Calculated properties

Zr2HfS6 (space group P-3m1) by r²SCAN -> heat of formation -1.50 eV/atom
tetragonal Al$_{3}$NiPtRu (space group P4mm) by MACE-MPA-0 (machine-learned potential) -> heat of formation -0.79 eV/atom
hexagonal Sn$_{3}$Mg$_{2}$O$_{8}$ (space group P6$_{3}$mc) by SevenNet-l3i5 (machine-learned potential) -> heat of formation -1.93 eV/atom
Ga2PBr (space group P-6m2) by DFT-LDA (remark: doubtful: it includes the strain energy of another functional's geometry) -> heat of formation -0.19 eV/atom
rhombohedral AuCuBr$_{2}$ (space group R$\bar{3}$m) by PET-OMat-S (machine-learned potential) -> heat of formation -0.04 eV/atom
tetragonal Hg$_{3}$CdI$_{8}$ (space group P$\bar{4}$2m) by PBE+D3(BJ) -> heat of formation -0.63 eV/atom
tetragonal CdCu$_{2}$O$_{4}$ (space group I4$_{1}$/amd) by SevenNet-0 (machine-learned potential) -> heat of formation -0.66 eV/atom
hexagonal MoNbS$_{4}$ (space group P$\bar{6}$m2) by PBE+D3(BJ) -> heat of formation -1.07 eV/atom
CsCl-type RuSi by GGA-PBEsol -> heat of formation -0.71 eV/atom; vs observed: RuSi (phase not stated): formation enthalpy -84.5 kJ/mol (298 K)
orthorhombic GaInPSb (space group Pmm2) by SevenNet-0 (machine-learned potential) -> heat of formation -0.16 eV/atom
tetragonal CuRuMo$_{2}$ (space group P4mm) by PET-OMat-S (machine-learned potential) -> heat of formation 0.22 eV/atom
BaCaTi₂O₆ (space group Imm2) by MACE-MPA-0+D3(BJ) (machine-learned potential) -> heat of formation -3.31 eV/atom
MgAl (space group P-6m2) by WC -> heat of formation 0.04 eV/atom
rhombohedral AlInO$_{3}$ (space group R3m) by MACE-MPA-0+D3(BJ) (machine-learned potential) -> heat of formation -2.07 eV/atom
tetragonal HfGe$_{3}$O$_{8}$ (space group I4/mmm) by GGA-PBEsol (remark: doubtful: it includes the strain energy of another functional's geometry) -> heat of formation -1.68 eV/atom
monoclinic In$_{6}$Se$_{7}$ (space group P2$_{1}$/m) by GGA-PBEsol -> heat of formation -0.48 eV/atom
monoclinic Ga$_{6}$P$_{2}$As$_{3}$Sb (space group Cm) by GGA-PBE (remark: doubtful: it includes the strain energy of another functional's geometry) -> heat of formation -0.30 eV/atom
triclinic Mn$_{6}$Cr$_{2}$KO$_{16}$ (space group P$\bar{1}$) by PBE+U -> heat of formation -1.97 eV/atom
hexagonal PtSe (space group P6$_{3}$/mmc) by PET-MAD-S 1.6 (machine-learned potential) -> heat of formation -0.03 eV/atom
monoclinic HgAsSe$_{3}$ (space group C2/m) by SevenNet-l3i5 (machine-learned potential) (remark: doubtful: it includes the strain energy of another functional's geometry) -> heat of formation -0.02 eV/atom
orthorhombic ZrHfO$_{4}$ (space group P2$_{1}$2$_{1}$2) by SevenNet-0 (machine-learned potential) -> heat of formation -3.47 eV/atom
VTi2Si6 (space group Fmmm) by GGA-PBE -> heat of formation -0.37 eV/atom
orthorhombic MoWGeSi$_{3}$ (space group Amm2) by SCAN (remark: doubtful: it includes the strain energy of another functional's geometry) -> heat of formation -0.27 eV/atom
monoclinic Ga$_{2}$InAs$_{3}$ (space group Pm), Pm configuration, 44% heteroatomic pairs by DFT-LDA -> heat of formation -0.27 eV/atom